Calculated properties

Task: estimate the GGA-PBEsol result for a neutral Ru vacancy in RuB2 (Pmmn) (24-atom cell, B-rich).
Answer: energy of formation 3.36 eV